Relaxed structures from a DFT study of these cases, among others:
- the reaction NH2(surface) + HCl(g) → Cl(surface) + NH3(g) on a rearranged form of α-cristobalite SiO2(101) with NH2, after replacing 0.6 NH2 per nm² by Cl
- the reaction NH2(surface) + 1/2 Cl2(g) → Cl(surface) + 1/2 N2(g) + H2(g) on a rearranged form of α-cristobalite SiO2(101) with NH2, after replacing 0.6 NH2 per nm² by Cl
- the reaction NH2(surface) + HCl(g) → Cl(surface) + NH3(g) on a rearranged form of α-cristobalite SiO2(101) with NH2, after replacing 1.2 NH2 per nm² by Cl
- the reaction NH2(surface) + 1/2 Cl2(g) → Cl(surface) + 1/2 N2(g) + H2(g) on a rearranged form of α-cristobalite SiO2(101) with NH2, after replacing 1.2 NH2 per nm² by Cl
- the reaction NH2(surface) + HCl(g) → Cl(surface) + NH3(g) on a rearranged form of α-cristobalite SiO2(101) with NH2, after replacing 2.5 NH2 per nm² by Cl
- the reaction NH2(surface) + 1/2 Cl2(g) → Cl(surface) + 1/2 N2(g) + H2(g) on a rearranged form of α-cristobalite SiO2(101) with NH2, after replacing 2.5 NH2 per nm² by Cl
- the reaction NH2(surface) + HCl(g) → Cl(surface) + NH3(g) on a rearranged form of α-cristobalite SiO2(101) with NH2, after replacing 3.7 NH2 per nm² by Cl
- the reaction NH2(surface) + 1/2 Cl2(g) → Cl(surface) + 1/2 N2(g) + H2(g) on a rearranged form of α-cristobalite SiO2(101) with NH2, after replacing 3.7 NH2 per nm² by Cl

They can include metastable forms and reference structures, such as a clean host or a free molecule. Learned potentials proposed many of the starting structures, and made any amorphous part.

The surface at one coverage (ClH22N7O56Si32), relaxed in r2SCAN+rVV10 with the first 40 atoms held:
118
Lattice="12.8567 0 0 -2.0524 12.6918 0 0 0 29" pbc="T T F"
H 7.08 2.814 2
H 3.353 5.987 2
H -0.375 9.16 2
H 8.755 12.333 2
H 1.73 0.184 2.474
H 10.859 3.357 2.474
H 7.132 6.53 2.474
H 3.405 9.703 2.474
O 5.86 1.102 3.332
O 2.133 4.275 3.332
O 11.262 7.448 3.332
O 7.535 10.621 3.332
Si 6.589 2.542 3.355
Si 2.862 5.715 3.355
Si -0.866 8.888 3.355
Si 8.264 12.061 3.355
Si 2.254 0.295 3.843
O 9.267 0.518 3.774
Si 11.383 3.467 3.843
O 5.539 3.691 3.774
Si 7.656 6.64 3.843
O 1.812 6.864 3.774
Si 3.929 9.813 3.843
O 10.941 10.037 3.774
O 0 2.816 3.898
O 9.129 5.989 3.898
O 5.402 9.162 3.898
O 1.675 12.335 3.898
Si 5.232 0.017 4.345
O 2.383 1.84 4.29
Si 1.505 3.19 4.345
O 11.512 5.013 4.29
Si 10.634 6.363 4.345
O 7.785 8.186 4.29
Si 6.907 9.536 4.345
O 4.058 11.358 4.29
O 7.806 2.577 4.414
O 4.078 5.75 4.414
O 0.351 8.923 4.414
O 9.481 12.096 4.414
Si 9.103 1.718 4.849
Si 5.379 4.895 4.843
Si 1.649 8.064 4.848
O 10.408 2.672 4.863
O 6.681 5.849 4.863
O 2.951 9.021 4.862
Si 10.779 11.237 4.851
O -0.776 12.195 4.862
O 5.239 0.646 5.835
O 1.535 3.805 5.839
O 10.669 6.998 5.826
O 6.94 10.172 5.826
O 8.906 1.138 6.345
O 5.201 4.319 6.342
O 1.474 7.456 6.335
O 10.6 10.657 6.35
Si 4.635 0.402 7.309
O 0.121 2.154 7.325
Si 0.896 3.574 7.297
O 9.268 5.334 7.295
Si 10.041 6.76 7.288
O 5.511 8.53 7.293
Si 6.309 9.941 7.288
O 1.78 11.692 7.322
O 8.993 7.935 7.64
O 5.279 11.13 7.642
O 3.613 1.606 7.693
O -0.13 4.763 7.654
Si 5.288 4.914 7.845
Si 1.52 8.048 7.844
Si 8.97 1.706 7.861
O 0.644 9.399 7.891
Si 10.661 11.21 7.872
O 8.108 3.067 7.969
O 4.402 6.252 7.96
O 9.791 12.568 7.974
O 10.48 2.062 8.308
O 6.789 5.262 8.311
O 3.023 8.41 8.312
O 5.825 0.44 8.394
Si 11.969 1.439 8.38
O 2.079 3.593 8.41
Si 8.28 4.629 8.372
O 11.219 6.783 8.391
Si 4.527 7.819 8.37
O 7.489 9.952 8.389
Si 0.805 10.939 8.389
O -0.696 11.56 8.356
Si 3.424 2.784 8.769
O 4.685 3.778 8.836
Si -0.338 5.898 8.796
O 0.918 6.926 8.846
Si 8.783 9.056 8.79
Si 5.068 12.24 8.802
O 8.374 0.584 8.862
O 10.043 10.081 8.855
N 8.911 4.965 9.92
N 5.155 8.162 9.918
N 1.448 11.154 9.928
N 12.55 1.783 9.95
H 9.913 4.868 10.067
H 6.155 8.047 10.069
H 2.444 11.181 10.11
H 0.658 1.561 10.163
H -0.361 4.113 10.314
N -0.613 5.096 10.269
H 8.741 7.261 10.297
N 8.497 8.247 10.256
H 5.018 10.438 10.305
N 4.797 11.429 10.265
H 11.961 1.511 10.725
Cl 3.208 2.007 10.65
H 8.404 4.622 10.724
H 4.638 7.83 10.72
H 0.896 11.087 10.765
H -0.424 5.561 11.143
H 8.667 8.705 11.137
H 4.936 11.885 11.152

The surface at one coverage (Cl2H20N6O56Si32), relaxed in r2SCAN+rVV10 with the first 40 atoms held:
116
Lattice="12.8567 0 0 -2.0524 12.6918 0 0 0 29" pbc="T T F"
H 7.08 2.814 2
H 3.353 5.987 2
H -0.375 9.16 2
H 8.755 12.333 2
H 1.73 0.184 2.474
H 10.859 3.357 2.474
H 7.132 6.53 2.474
H 3.405 9.703 2.474
O 5.86 1.102 3.332
O 2.133 4.275 3.332
O 11.262 7.448 3.332
O 7.535 10.621 3.332
Si 6.589 2.542 3.355
Si 2.862 5.715 3.355
Si -0.866 8.888 3.355
Si 8.264 12.061 3.355
Si 2.254 0.295 3.843
O 9.267 0.518 3.774
Si 11.383 3.467 3.843
O 5.539 3.691 3.774
Si 7.656 6.64 3.843
O 1.812 6.864 3.774
Si 3.929 9.813 3.843
O 10.941 10.037 3.774
O 0 2.816 3.898
O 9.129 5.989 3.898
O 5.402 9.162 3.898
O 1.675 12.335 3.898
Si 5.232 0.017 4.345
O 2.383 1.84 4.29
Si 1.505 3.19 4.345
O 11.512 5.013 4.29
Si 10.634 6.363 4.345
O 7.785 8.186 4.29
Si 6.907 9.536 4.345
O 4.058 11.358 4.29
O 7.806 2.577 4.414
O 4.078 5.75 4.414
O 0.351 8.923 4.414
O 9.481 12.096 4.414
Si 9.103 1.718 4.849
Si 5.375 4.89 4.849
Si 1.646 8.064 4.848
Si 10.78 11.241 4.845
O 10.406 2.675 4.863
O 6.678 5.849 4.866
O 2.956 9.013 4.867
O -0.773 12.193 4.864
O 5.28 0.657 5.821
O 1.553 3.836 5.819
O 10.653 6.995 5.831
O 6.932 10.145 5.844
O 8.91 1.126 6.336
O 5.177 4.31 6.343
O 1.417 7.491 6.34
O 10.588 10.668 6.343
Si 4.695 0.426 7.303
O 0.171 2.184 7.304
Si 0.959 3.595 7.295
Si 10.097 6.747 7.321
Si 6.355 9.947 7.336
O 1.885 11.688 7.333
O 9.296 5.348 7.362
O 5.612 8.507 7.403
O 3.657 1.616 7.637
O -0.064 4.792 7.646
O 9.078 7.949 7.711
O 5.343 11.136 7.702
Si 9.504 1.293 7.832
Si 5.764 4.458 7.842
Si 2.01 7.657 7.834
Si -1.658 10.869 7.827
O 10.979 0.645 7.933
O 7.239 3.821 7.942
O 3.489 6.995 7.876
O -0.2 10.199 7.939
O 9.63 2.854 8.242
O 5.885 6.026 8.258
Si 4.984 7.358 8.336
O 2.152 9.202 8.271
O -1.54 12.418 8.256
O 5.896 0.476 8.378
Si 12.486 1.084 8.36
O 2.156 3.607 8.379
Si 8.757 4.207 8.379
O 11.302 6.782 8.387
O 7.58 9.979 8.405
Si 1.32 10.59 8.379
Si 3.46 2.737 8.8
Si -0.253 5.908 8.811
Si 8.907 9.147 8.772
O 10.19 10.108 8.848
Si 5.133 12.3 8.839
O 8.52 0.531 8.857
O 4.772 3.692 8.861
O 1.056 6.865 8.871
N -0.183 1.733 9.923
N 1.519 11.222 9.944
N 8.957 4.781 9.973
H -0.367 2.723 10.06
H 1.342 12.21 10.096
H 8.622 5.712 10.186
N 3.212 2.003 10.312
N -0.501 5.171 10.324
Cl 4.954 8.011 10.274
N 4.836 11.738 10.404
H 3.909 11.354 10.55
H 2.248 1.913 10.607
H 11.385 5.079 10.602
Cl 8.673 8.363 10.65
H 12.332 1.203 10.711
H 8.706 4.152 10.723
H 1.216 10.68 10.739
H 5.534 11.177 10.867
H 3.828 2.213 11.08
H 0.08 5.446 11.1

The surface at one coverage (Cl4H16N4O56Si32), relaxed in r2SCAN+rVV10 with the first 40 atoms held:
112
Lattice="12.8567 0 0 -2.0524 12.6918 0 0 0 29" pbc="T T F"
H 7.08 2.814 2
H 3.353 5.987 2
H -0.375 9.16 2
H 8.755 12.333 2
H 1.73 0.184 2.474
H 10.859 3.357 2.474
H 7.132 6.53 2.474
H 3.405 9.703 2.474
O 5.86 1.102 3.332
O 2.133 4.275 3.332
O 11.262 7.448 3.332
O 7.535 10.621 3.332
Si 6.589 2.542 3.355
Si 2.862 5.715 3.355
Si -0.866 8.888 3.355
Si 8.264 12.061 3.355
Si 2.254 0.295 3.843
O 9.267 0.518 3.774
Si 11.383 3.467 3.843
O 5.539 3.691 3.774
Si 7.656 6.64 3.843
O 1.812 6.864 3.774
Si 3.929 9.813 3.843
O 10.941 10.037 3.774
O 0 2.816 3.898
O 9.129 5.989 3.898
O 5.402 9.162 3.898
O 1.675 12.335 3.898
Si 5.232 0.017 4.345
O 2.383 1.84 4.29
Si 1.505 3.19 4.345
O 11.512 5.013 4.29
Si 10.634 6.363 4.345
O 7.785 8.186 4.29
Si 6.907 9.536 4.345
O 4.058 11.358 4.29
O 7.806 2.577 4.414
O 4.078 5.75 4.414
O 0.351 8.923 4.414
O 9.481 12.096 4.414
Si 9.104 1.718 4.845
Si 5.375 4.891 4.846
Si 1.648 8.064 4.842
Si 10.779 11.241 4.843
O 10.405 2.677 4.864
O 6.68 5.846 4.866
O 2.953 9.018 4.867
O -0.771 12.19 4.865
O 5.268 0.64 5.835
O 1.563 3.834 5.818
O 10.657 6.98 5.844
O 6.935 10.155 5.838
O 8.912 1.114 6.326
O 5.17 4.3 6.332
O 1.426 7.471 6.325
O 10.577 10.663 6.335
Si 4.711 0.429 7.335
O 0.197 2.185 7.314
Si 0.984 3.596 7.302
Si 10.116 6.741 7.345
Si 6.374 9.942 7.335
O 9.328 5.328 7.373
O 5.631 8.503 7.386
O 1.893 11.687 7.368
O 3.69 1.614 7.704
O -0.031 4.799 7.654
O 9.099 7.933 7.747
O 5.357 11.124 7.716
Si 9.535 1.277 7.81
Si 5.767 4.458 7.824
O 3.523 6.98 7.849
Si 2.046 7.633 7.805
Si -1.671 10.862 7.818
O 11.009 0.634 7.894
O 7.243 3.797 7.89
O -0.208 10.174 7.897
O 9.667 2.85 8.19
O 5.924 6.025 8.216
O 2.196 9.2 8.193
O -1.516 12.408 8.239
Si 8.749 4.162 8.318
Si 5.017 7.349 8.322
Si 1.304 10.532 8.312
O 5.918 0.439 8.405
Si 12.509 1.073 8.355
O 2.18 3.624 8.382
O 11.314 6.753 8.423
O 7.603 9.975 8.392
O 8.555 0.534 8.846
Si 3.475 2.765 8.848
Si -0.217 5.908 8.827
Si 8.915 9.138 8.806
O 10.202 10.103 8.848
O 4.798 3.709 8.86
O 1.084 6.879 8.852
Si 5.178 12.29 8.854
N -0.189 1.702 9.923
H -0.398 2.683 10.081
Cl 8.786 4.781 10.262
N -0.424 5.187 10.348
Cl 4.978 7.99 10.255
Cl 1.36 11.156 10.26
N 3.188 2.218 10.414
N 4.965 11.749 10.436
H 2.283 1.801 10.59
H 12.376 1.147 10.714
Cl 8.671 8.421 10.688
H 4.122 11.248 10.675
H 11.545 5.295 10.816
H 3.919 1.754 10.93
H 5.756 11.372 10.936
H 0.341 5.207 11.005

The surface at one coverage (Cl6H12N2O56Si32), relaxed in r2SCAN+rVV10 with the first 40 atoms held:
108
Lattice="12.8567 0 0 -2.0524 12.6918 0 0 0 29" pbc="T T F"
H 7.08 2.814 2
H 3.353 5.987 2
H -0.375 9.16 2
H 8.755 12.333 2
H 1.73 0.184 2.474
H 10.859 3.357 2.474
H 7.132 6.53 2.474
H 3.405 9.703 2.474
O 5.86 1.102 3.332
O 2.133 4.275 3.332
O 11.262 7.448 3.332
O 7.535 10.621 3.332
Si 6.589 2.542 3.355
Si 2.862 5.715 3.355
Si -0.866 8.888 3.355
Si 8.264 12.061 3.355
Si 2.254 0.295 3.843
O 9.267 0.518 3.774
Si 11.383 3.467 3.843
O 5.539 3.691 3.774
Si 7.656 6.64 3.843
O 1.812 6.864 3.774
Si 3.929 9.813 3.843
O 10.941 10.037 3.774
O 0 2.816 3.898
O 9.129 5.989 3.898
O 5.402 9.162 3.898
O 1.675 12.335 3.898
Si 5.232 0.017 4.345
O 2.383 1.84 4.29
Si 1.505 3.19 4.345
O 11.512 5.013 4.29
Si 10.634 6.363 4.345
O 7.785 8.186 4.29
Si 6.907 9.536 4.345
O 4.058 11.358 4.29
O 7.806 2.577 4.414
O 4.078 5.75 4.414
O 0.351 8.923 4.414
O 9.481 12.096 4.414
Si 9.104 1.72 4.84
Si 5.375 4.891 4.845
Si 1.648 8.064 4.844
Si 10.779 11.238 4.84
O 10.407 2.674 4.866
O 6.679 5.847 4.865
O 2.953 9.02 4.865
O -0.774 12.192 4.866
O 5.268 0.643 5.834
O 1.55 3.819 5.831
O 10.667 6.99 5.836
O 6.929 10.161 5.838
O 8.909 1.111 6.321
O 5.181 4.287 6.326
O 1.442 7.47 6.327
O 10.57 10.64 6.322
Si 4.732 0.415 7.339
O 0.235 2.158 7.342
Si 1.006 3.588 7.333
Si 10.155 6.744 7.346
O 9.371 5.327 7.368
O 5.696 8.482 7.413
Si 6.428 9.919 7.352
O 1.961 11.659 7.384
O 3.699 1.578 7.734
O -0.016 4.766 7.72
Si 9.546 1.291 7.793
Si 5.804 4.442 7.809
O 3.569 6.974 7.807
Si 2.086 7.62 7.801
O 9.128 7.924 7.757
O -0.159 10.15 7.81
Si -1.628 10.815 7.786
O 5.391 11.084 7.772
O 11.013 0.617 7.857
O 7.284 3.785 7.855
O 9.707 2.853 8.17
O 5.962 6.003 8.205
O 2.236 9.183 8.204
O -1.473 12.379 8.169
Si 12.516 1.002 8.291
Si 8.782 4.164 8.305
Si 5.052 7.325 8.33
Si 1.332 10.507 8.313
O 5.975 0.465 8.377
O 2.213 3.587 8.399
O 11.367 6.767 8.4
O 7.677 9.993 8.372
O 8.573 0.555 8.843
O 4.846 3.683 8.848
O 1.144 6.854 8.847
Si 8.965 9.13 8.821
O 10.271 10.073 8.846
Si 5.215 12.302 8.821
Si 3.52 2.748 8.867
Si -0.184 5.922 8.868
Cl 12.541 1.628 10.232
Cl 8.803 4.766 10.249
Cl 1.267 11.138 10.244
Cl 4.986 7.924 10.264
N -0.399 5.388 10.444
N 3.308 2.224 10.451
H 2.475 1.717 10.709
H 11.583 4.987 10.743
Cl 8.694 8.426 10.692
Cl 4.955 11.609 10.701
H 4.105 1.905 10.98
H 0.38 5.036 10.976

The surface at one coverage (Cl8H8O56Si32), relaxed in r2SCAN+rVV10 with the first 40 atoms held:
104
Lattice="12.8567 0 0 -2.0524 12.6918 0 0 0 29" pbc="T T F"
H 7.08 2.814 2
H 3.353 5.987 2
H -0.375 9.16 2
H 8.755 12.333 2
H 1.73 0.184 2.474
H 10.859 3.357 2.474
H 7.132 6.53 2.474
H 3.405 9.703 2.474
O 5.86 1.102 3.332
O 2.133 4.275 3.332
O 11.262 7.448 3.332
O 7.535 10.621 3.332
Si 6.589 2.542 3.355
Si 2.862 5.715 3.355
Si -0.866 8.888 3.355
Si 8.264 12.061 3.355
Si 2.254 0.295 3.843
O 9.267 0.518 3.774
Si 11.383 3.467 3.843
O 5.539 3.691 3.774
Si 7.656 6.64 3.843
O 1.812 6.864 3.774
Si 3.929 9.813 3.843
O 10.941 10.037 3.774
O 0 2.816 3.898
O 9.129 5.989 3.898
O 5.402 9.162 3.898
O 1.675 12.335 3.898
Si 5.232 0.017 4.345
O 2.383 1.84 4.29
Si 1.505 3.19 4.345
O 11.512 5.013 4.29
Si 10.634 6.363 4.345
O 7.785 8.186 4.29
Si 6.907 9.536 4.345
O 4.058 11.358 4.29
O 7.806 2.577 4.414
O 4.078 5.75 4.414
O 0.351 8.923 4.414
O 9.481 12.096 4.414
Si 9.103 1.718 4.843
Si 5.376 4.891 4.842
Si 1.648 8.064 4.843
Si 10.778 11.237 4.842
O 10.407 2.674 4.865
O 6.68 5.847 4.865
O 2.952 9.02 4.865
O -0.775 12.193 4.865
O 5.266 0.647 5.834
O 1.54 3.82 5.834
O 10.668 6.993 5.834
O 6.941 10.166 5.834
O 8.905 1.114 6.324
O 5.178 4.286 6.323
O 1.451 7.46 6.324
O 10.579 10.632 6.323
Si 4.774 0.396 7.349
Si 1.046 3.568 7.349
Si 10.176 6.742 7.349
Si 6.448 9.915 7.349
O 0.313 2.132 7.394
O 9.443 5.305 7.395
O 5.716 8.478 7.395
O 1.99 11.65 7.396
O 11.048 0.617 7.79
Si 9.574 1.278 7.786
O 3.733 1.552 7.777
O 7.321 3.79 7.789
Si 5.847 4.45 7.785
O 0.006 4.726 7.776
O 3.594 6.964 7.79
Si 2.12 7.624 7.786
O 9.136 7.898 7.777
O -0.133 10.137 7.788
Si -1.607 10.797 7.785
O 5.409 11.071 7.777
O 9.725 2.835 8.184
O 5.997 6.008 8.183
O 2.27 9.181 8.185
O -1.457 12.354 8.182
Si 12.532 0.977 8.316
Si 8.805 4.15 8.317
Si 5.078 7.323 8.317
Si 1.35 10.495 8.317
O 6.026 0.464 8.366
O 2.297 3.635 8.367
O 11.427 6.809 8.367
O 7.7 9.982 8.367
O 8.626 0.521 8.844
Si 3.578 2.77 8.831
O 4.898 3.694 8.843
Si -0.149 5.943 8.83
O 1.171 6.867 8.843
Si 8.981 9.116 8.831
O 10.301 10.04 8.843
Si 5.253 12.289 8.831
Cl 12.46 1.572 10.247
Cl 8.731 4.745 10.247
Cl 5.005 7.918 10.247
Cl 1.274 11.091 10.248
Cl 3.303 2.08 10.704
Cl -0.425 5.253 10.703
Cl 8.705 8.427 10.704
Cl 4.975 11.6 10.704
